Simulation summary

Compound, Symmetry, Theory, Remark, Direct absorption onset at α = 1 μm⁻¹ [eV], Theoretical absorption edge offset above E_g [eV], Direct absorption onset at α = 10 μm⁻¹ [eV], 589 nm absorption coefficient due to k-conserving transitions [per μm], Maximum theoretical PV efficiency for a 0.5-micrometer-thick absorber (direct absorption only) [%]
C8H8O6Zn, C2/c, r2SCAN+rVV10 shifted to the HSE06 gap, -, 4.50, 0.00, 4.53, 0.00, 0.0
K2NaNpO5, Immm, r2SCAN shifted to the HSE06 gap + spin-orbit coupling, -, 2.91, 0.20, 4.21, 0.00, 5.2
Rb3PmSm2S6, C2/m, r2SCAN+rVV10 shifted to the HSE06 gap, 4f levels left out, 3.65, 0.51, 3.74, 0.00, 0.6
MgUB2O7, Pbcm, r2SCAN shifted to the HSE06 gap, -, 4.52, 0.15, 4.76, 0.00, 0.0
BiInO3, R-3, r2SCAN shifted to the HSE06 gap, -, 3.12, 0.27, 4.01, 0.00, 3.4
TbPS4, I4_1/acd, r2SCAN shifted to the HSE06 gap, 4f levels left out, 3.27, 0.05, 4.12, 0.00, 2.2
Ba(BrO3)2, Fdd2, r2SCAN shifted to the HSE06 gap, -, 6.28, 0.13, 6.36, 0.00, 0.0
Sr4Nb2O9, C2/c, r2SCAN shifted to the HSE06 gap, -, 4.84, 0.32, 5.26, 0.00, 0.0
Ca2Mg(CO3)3, P31c, r2SCAN shifted to the HSE06 gap, -, 7.21, 0.52, 8.37, 0.00, 0.0
MgGaF5, P212121, r2SCAN shifted to the HSE06 gap, -, 8.25, 0.13, 8.91, 0.00, 0.0
ordered Na1.5Li0.5Se, P-4m2, r2SCAN shifted to the HSE06 gap, -, 3.22, 0.01, 4.03, 0.00, 2.6
K3AsBr6, P2_1/c, r2SCAN+rVV10 shifted to the HSE06 gap, -, 3.95, 0.08, 4.03, 0.00, 0.0
BaLaAlO4, P212121, r2SCAN shifted to the HSE06 gap, -, 6.26, 0.19, 6.50, 0.00, 0.0
ordered Ga0.5Al0.5BO3, R-3, r2SCAN shifted to the HSE06 gap, -, 7.07, 0.01, 8.04, 0.00, 0.0
NASICON-type KSn2(PO4)3, -, r2SCAN shifted to the HSE06 gap, -, 6.53, 0.73, 7.01, 0.00, 0.0
Li3AtBr2, Cc, r2SCAN+rVV10 shifted to the HSE06 gap, -, 4.77, 0.10, 5.57, 0.00, 0.0
K3ZnH5, I4/mcm, r2SCAN shifted to the HSE06 gap, -, 4.85, 0.04, 5.62, 0.00, 0.0
CoV2O6·2H2O, Pnma, r2SCAN+U shifted to the HSE06 gap, -, 3.29, 0.05, 3.94, 0.00, 2.4
SrPuGeO5, C2/c, r2SCAN shifted to the HSE06 gap, -, 3.62, 0.54, 3.66, 0.00, 1.0
Mg3CdCl8, R-3m, r2SCAN+rVV10 shifted to the HSE06 gap, -, 5.92, 0.30, 6.84, 0.00, 0.0
NaAgZnF4, Imma, r2SCAN shifted to the HSE06 gap, -, 4.23, 0.45, 6.67, 0.00, 0.0
MgMn(OH)2Cl2, P3m1, r2SCAN+U+rVV10 shifted to the HSE06 gap, -, 5.62, 0.83, 6.93, 0.00, 0.0
C5H9N3O2, P2_1/c, r2SCAN+rVV10 shifted to the HSE06 gap, -, 5.69, 0.04, 5.75, 0.00, 0.0
Cs2ReO3Cl3, Pnma, r2SCAN+rVV10 shifted to the HSE06 gap, -, 3.60, 0.01, 4.58, 0.00, 0.8
C12H10Dy2O16, P-1, r2SCAN+rVV10 shifted to the HSE06 gap, 4f levels left out, 4.72, 0.02, 4.80, 0.00, 0.0
SnO2, Pbcn, r2SCAN shifted to the HSE06 gap, -, 3.44, 0.43, 4.83, 0.00, 1.5
Ca4MgNi3Si8O24, C2, r2SCAN+U shifted to the HSE06 gap, -, 6.08, 0.04, 7.23, 0.00, 0.0
PdS2O6F2, P-3, r2SCAN+rVV10 shifted to the HSE06 gap, -, 4.28, 0.79, 4.53, 0.00, 0.0
C12H9FOS2, P2_1, r2SCAN+rVV10 shifted to the HSE06 gap, -, 3.15, 0.02, 3.20, 0.00, 2.4
BiPO4, Pmn2_1, r2SCAN shifted to the HSE06 gap + spin-orbit coupling, -, 3.82, 0.11, 4.06, 0.00, 0.2
TlPuO4, P2_1/c, r2SCAN shifted to the HSE06 gap, -, 3.01, 0.08, 3.25, 0.00, 4.3
Na2Mg2(C2O4)3·2H2O, P2_1/c, r2SCAN+rVV10 shifted to the HSE06 gap, -, 5.63, 0.13, 6.66, 0.00, 0.0